Calculated properties

PBEsol predicts that MgGa2Se2Te2 in C2, no. 5 (biaxial ε∥ = +2%, (100) plane) has an energy relative to the unstrained cell of 3.239 meV/atom and a mean in-plane stress, positive in tension of 0.888 GPa. PET-OMAD-S (machine-learned potential) predicts that MoZn2Al in P4/mmm (+1.5% shear strain between [100] and [001]) has an energy relative to the unstrained cell of 1.048 meV/atom and a shear stress of 1.570 GPa. PET-MAD-S 1.6 (machine-learned potential) predicts that ZrGa2-type TiAl2 (-3% biaxial (100) strain at constant perpendicular cell length) has an energy relative to the unstrained cell of 22.80 meV/atom and a mean in-plane stress, positive in tension of -8.357 GPa. r²SCAN gives MgZn2O3 in I-4m2, no. 119 (biaxial ε∥ = -1.5%, (110) plane) an energy relative to the unstrained cell of 1.916 meV/atom and a mean in-plane stress, positive in tension of -1.707 GPa. PBEsol predicts that platinum monosulfide in P42/mmc, no. 131 (-1.5% axial strain in the [100] direction) has an energy relative to the unstrained cell of 2.179 meV/atom and a uniaxial stress, positive in tension of -2.283 GPa. r²SCAN gives ordered Al2CS0.5Se0.5 in I-4, no. 82 (shear strain of +3.6% between the [100] and [001] directions) an energy relative to the unstrained cell of 6.397 meV/atom and a shear stress of 3.598 GPa. PET-MAD-S 1.6 (machine-learned potential) predicts that Y2ScInN4 in P4/mmm (-0.5% biaxial strain in the (001) plane) has an energy relative to the unstrained cell of 0.791 meV/atom and a mean in-plane stress, positive in tension of -1.910 GPa. r²SCAN predicts that ilmenite-type magnesium metagermanate (biaxial ε∥ = -1.5%, (10-10) plane) has an energy relative to the unstrained cell of 5.080 meV/atom and a mean in-plane stress, positive in tension of -5.698 GPa. PET-MAD-S 1.6 (machine-learned potential) gives Mg3Cu2In in P4/mmm, no. 123 (+1.5% biaxial (001) strain at constant perpendicular cell length) an energy relative to the unstrained cell of 3.203 meV/atom and a mean in-plane stress, positive in tension of 1.886 GPa. EAM (force field) gives fcc copper (+2% axial strain in the [110] direction) an energy relative to the unstrained cell of 1.777 meV/atom and a uniaxial stress, positive in tension of 2.338 GPa. N12 gives ScInS2 in P63/mmc, no. 194 (biaxial ε∥ = -4.5%, (0001) plane) an energy relative to the unstrained cell of 33.77 meV/atom and a mean in-plane stress, positive in tension of -5.857 GPa. LDA predicts that RbAsS2 in Cc, no. 9 (biaxial ε∥ = -1%, (010) plane) has an energy relative to the unstrained cell of 0.976 meV/atom and a mean in-plane stress, positive in tension of -0.558 GPa. PET-OMat-S (machine-learned potential) predicts that Tl2HgSiSe4 in I-42m, no. 121 (biaxial ε∥ = -1.5%, (100) plane) has an energy relative to the unstrained cell of 2.119 meV/atom and a mean in-plane stress, positive in tension of -0.797 GPa. WC predicts that AlBAs2 in P-4m2, no. 115 (biaxial ε∥ = -3%, (100) plane) has an energy relative to the unstrained cell of 23.50 meV/atom and a mean in-plane stress, positive in tension of -6.707 GPa. PBEsol predicts that MgPb3SnS5 in R3m, no. 160 (-3.6% axial strain in the [0001] direction) has an energy relative to the unstrained cell of 5.746 meV/atom and a uniaxial stress, positive in tension of -2.087 GPa. PBEsol+D3(BJ) gives cadmoselite (cadmium(II) selenide) (+1% biaxial (10-10) strain at constant perpendicular cell length) an energy relative to the unstrained cell of 2.009 meV/atom and a mean in-plane stress, positive in tension of 1.191 GPa.